In2Te (P-3m1); WC; density of states within about 0.2 eV of the Fermi level: 0.299 states/eV per atom; mean Fermi velocity: 7.658 10⁵ m/s
AgCu4F8 (C2/m), neutral F vacancy (site 1 of 3), 26-atom cell; HSE06; net spin moment of the cell: 5 μB; largest spin moment on one atom: 0.825 μB
SrCaGe (P4/nmm), (100) facet, 12.2-Å-thick slab; PBEsol+D3(BJ) (remark: doubtful: it includes the strain energy of another functional's geometry); surface energy: 0.9 J/m²
Ag4BiSb (F-43m), neutral Bi-on-Sb antisite, 48-atom cell; AM05 (remark: doubtful); density of states within about 0.4 eV of the Fermi level: 0.399 states/eV per atom
CdZn5S5Se (R3), neutral Se_Zn defect (site 2 of 3), 24-atom supercell; r2SCAN; mean outward shift of the defect site's first shell of neighbours: 0.181 Å; largest shift of a host atom: 0.357 Å
Mo3InS3 (P63/m), neutral Mo_In defect, 28-atom supercell; HSE06; calculated widest gap near the Fermi level: 0.443 eV; calculated gap between filled and empty levels: 0.443 eV; net spin moment of the cell: 5 μB; largest spin moment on one atom: 3.053 μB
Hf2SnS6, freestanding sheet; PBEsol; ionization potential: 6.5 eV
Ba5Mg (C2/m); MACE-MPA-0 (machine-learned potential) (remark: without LO-TO splitting); top optical phonon: 144 cm⁻¹
MgScAu2 (Fm-3m); PBEsol; volume: 18 Å³ per atom
Zr2RhAu6 (C2/m), (001) facet, 12.5-Å-thick slab; PBEsol; density of states within about 0.2 eV of the Fermi level: 0.565 states/eV per atom
Ag2TeCl6 (R-3), freestanding sheet, 2L; PET-MAD-S 1.6+D3(BJ) (machine-learned potential); cleavage energy: 0.2 J/m²
UAs (Pm-3m), (110) surface, 12.2 Å film; r2SCAN+SOC (remark: doubtful: it includes the strain energy of another functional's geometry); surface energy: 0.9 J/m²
VNi12Ga3 (P4/mmm), Zn_Ni defect (site 2 of 5), with 8.33% zinc; r2SCAN; density of states within about 0.4 eV of the Fermi level: 0.598 states/eV per atom; net spin moment of the cell: 0.000 μB; largest spin moment on one atom: 0.000 μB
Mg4SnSe3Te2 (Cm); PBEsol; volume: 24 Å³ per atom
CeNiB4 (I4/mmm), Ba substituting for Ce (21-fold site), 1 in 4; TM (remark: doubtful: it includes the strain energy of another functional's geometry); substitution energy: 3.1 eV
Ti3C2Si (P63/mmc), Cr substituting for Ti (3-fold site), 1 in 24; PET-OMat-S (machine-learned potential); substitution energy: 1.4 eV
MnCo2 (Cmcm), (001) surface, 7.8 Å film; vdW-DF2; density of states within about 0.2 eV of the Fermi level: 1.598 states/eV per atom; spin polarisation near the Fermi level: 1.98 %; largest spin moment on one atom: 1.573 μB
RhPd2Cu9 (P4/mmm), neutral Cu vacancy (site 3 of 4), 48-atom cell, from the pure elements; r2SCAN; defect formation energy: 1.2 eV
MnCo5 (P4/mmm); PBEsol (remark: doubtful); lattice constant a: 2.437 Å; lattice constant c: 10.38 Å; density: 9.415 g/cm³; mean distance to the nearest neighbour: 2.432 Å; shortest distance between two atoms: 2.426 Å
Y2Rh2Zn (C2/c), (100) facet, 9.5-Å-thick slab; HSEsol; work function: 3.3 eV
Hf7C2N5 (I4/mmm), Ti_Hf defect (site 3 of 4), with 14.3% titanium; HSEsol; density of states within about 0.4 eV of the Fermi level: 0.221 states/eV per atom
Pd4Cu3As (I4/mmm), Ga_As defect, 1 out of 4; PBEsol; density of states within about 0.4 eV of the Fermi level: 0.386 states/eV per atom
Co5Al (P-62m), (10-10) surface, 14.9 Å film; HSE06 (remark: doubtful: it includes the strain energy of another functional's geometry); surface energy: 1.2 J/m²
Nb2Pt3S8Se2 (P-3m1), Bi_Se defect, 1 out of 6; LDA; density of states within about 0.4 eV of the Fermi level: 0.358 states/eV per atom
MgScPd4Sn2 (R-3m), neutral V_Mg defect, 32-atom supercell; r2SCAN; density of states within about 0.4 eV of the Fermi level: 0.432 states/eV per atom
Si4Ge3Sn (Amm2), neutral Si vacancy (next to 4 Si), 32-atom cell; GFN1-xTB (tight binding); calculated gap between filled and empty levels: 0.000 eV
Sc2SnO2 (I4/mmm); HSE06 (remark: doubtful: it includes the strain energy of another functional's geometry); energy of formation: -2.6 eV per atom
La2Pd5Ge2 (P4/mmm), neutral La vacancy (12-fold site), 36-atom cell, from the pure elements; BEEF-vdW (remark: doubtful: it includes the strain energy of another functional's geometry); defect formation energy: 3.6 eV
BaPd2P4 (I4/mmm); PET-OMat-S (machine-learned potential); volume: 20 Å³ per atom
Zr2Ti2CrN5 (R3m), neutral V_N defect (next to 6 Ti), 40-atom supercell; r2SCAN; mean outward shift of the defect site's first shell of neighbours: 0.079 Å; largest shift of a host atom: 0.087 Å
NbVAs2Te2 (C2/c); MS-PBEl; density of states within about 0.4 eV of the Fermi level: 0.431 states/eV per atom; spin polarisation near the Fermi level: 35.68 %; largest spin moment on one atom: 1.751 μB
RaSr2S3 (P-3m1), (10-10) facet, 11.3-Å-thick slab; PBEsol; electron affinity: 2.6 eV